Computed values

Compound, Space group, Case, Functional, Remark, Result, measured
hafnium tungsten titanium nitride (Hf₂WTi₂N₅), Imm2, -, r2SCAN, -, density of states within about 0.2 eV of the Fermi energy 0.443 states/eV per atom, -
Mo₂ReS₃Se₃, -, 2D form, WC, -, density of states within about 0.2 eV of the Fermi energy 0.439 states/eV per atom, -
WTe2, -, "sheet, -1.5% biaxial strain in its plane", PW91, -, density of states within about 0.2 eV of the Fermi energy 0.184 states/eV per atom, -
Pb₂LaPS₆, C2/m, -, rSCAN, "doubtful: the average over energy may be far from the value at the Fermi level itself, and can even change the other way", density of states within about 0.2 eV of the Fermi energy 0.125 states/eV per atom, -
zirconium titanium palladium silicide (ZrTiPd₂Si₄), Pm, (100) plane strained biaxially by +1%, LDA, -, density of states within about 0.2 eV of the Fermi energy 0.315 states/eV per atom, -
gamma-TiCu, -, -, AM05, -, density of states within about 0.2 eV of the Fermi energy 0.594 states/eV per atom; average Fermi velocity 3.998 10⁵ m/s; energy per atom referenced to the P6̄m2 structure -254.1 meV per atom, -
Si₅C₃Ge₂, I4̄m2, (001) plane strained biaxially by +3%, r2SCAN, -, density of states within about 0.2 eV of the Fermi energy 0.061 states/eV per atom; total energy per atom referenced to zero strain 14.68 meV per atom; average in-plane stress (σ_xx + σ_yy)/2 (tensile > 0) 5.925 GPa, -
Ta3NbC4, Cmmm, -, BLYP, -, density of states within about 0.2 eV of the Fermi energy 0.350 states/eV per atom, -
PbSi₃C₂Ge₂, Cmm2, "ε = -3% along [001], all other strain components zero", PBE, -, density of states within about 0.2 eV of the Fermi energy 0.307 states/eV per atom; total energy per atom referenced to zero strain 6.006 meV per atom; uniaxial tensile stress (negative in compression) -3.793 GPa, -
hafnium chromium nitride (HfCrN₂), P6̄m2, -, r2SCAN+rVV10, doubtful, density of states within about 0.2 eV of the Fermi energy 0.343 states/eV per atom, -
PbCdSeTe, Amm2, -, PBEsol, -, density of states within about 0.2 eV of the Fermi energy 0.121 states/eV per atom, -
Ag2CuSn, P-6m2, at 4 GPa, r2SCAN, -, density of states within about 0.2 eV of the Fermi energy 0.303 states/eV per atom, -
half-Heusler MgPtSb, F4̄3m, -, PBE, -, density of states within about 0.2 eV of the Fermi energy 0.428 states/eV per atom; average Fermi velocity 7.731 10⁵ m/s; direction-averaged ω_p 5.931 eV; (ρλ)_avg over directions 11.99 10⁻¹⁶ Ω m², -
iron cobalt germanide (FeCoGe₂), P2₁, -, LDA, doubtful, density of states within about 0.2 eV of the Fermi energy 0.556 states/eV per atom; electron spin polarization in an energy window around E_F -57.04 %, -
Ni (nickel), -, -, LDA, -, density of states within about 0.2 eV of the Fermi energy 1.784 states/eV per atom; average Fermi velocity 2.709 10⁵ m/s; electron spin polarization in an energy window around E_F -79.75 %; largest local magnetic moment (spin contribution) 0.632 Bohr magnetons, "ordered moment = 0.6 μB (fcc, for Ni, 0 K, neutron diffraction)"
niobium tungsten selenide (NbWSe₄), P6̄m2, -, r2SCAN+rVV10, -, density of states within about 0.2 eV of the Fermi energy 0.463 states/eV per atom, -
TiSi (titanium monosilicide), Cmmm, under 2.5 GPa pressure, PBEsol, -, density of states within about 0.2 eV of the Fermi energy 0.522 states/eV per atom, -
tantalum vanadium titanium silicide (Ta₂VTiSi₄), Pmm2, strained +4.5% in shear between [010] and [001], SCAN, -, density of states within about 0.2 eV of the Fermi energy 0.431 states/eV per atom, -
TaSnSe4, P2/m, -, LDA, -, density of states within about 0.2 eV of the Fermi energy 0.449 states/eV per atom, -
molybdenum rhenium telluride (MoReTe₄), P6̄m2, -, LDA, -, density of states within about 0.2 eV of the Fermi energy 0.660 states/eV per atom; electron spin polarization in an energy window around E_F 5.75 %, -
Co₃NiTi₂ intermetallic, Amm2, -, PBEsol, -, density of states within about 0.2 eV of the Fermi energy 1.138 states/eV per atom, -
barium hafnium titanium selenide (Ba₂HfTiSe₆), P3̄m1, -, AM05, -, density of states within about 0.2 eV of the Fermi energy 0.281 states/eV per atom, -
B19 WIr, -, strained +2.25% in shear between [001] and [010], LDA, -, density of states within about 0.2 eV of the Fermi energy 0.626 states/eV per atom; average Fermi velocity 5.720 10⁵ m/s, -
ZrNb₂CN₂, I4/mmm, (110) plane strained biaxially by +3%, revTPSS, -, density of states within about 0.2 eV of the Fermi energy 0.424 states/eV per atom, -